{"compound": "reaction Ir(MeCp)(cod)* → Ir(cyclo[C(CH2)CHCHCHCH])(cod)* + H* on Ir(211) precovered with 7.7 NH per nm²", "system": "1.82 nm² cell, cod: 1,5-cyclooctadiene", "method": "rev-vdW-DF2", "remark": "this method missed its lab check on clean surfaces' barriers", "activation barrier relative to the adsorbed reactant [eV]": 1.46, "TS energy vs. gas-phase reactant [eV]": 0.46}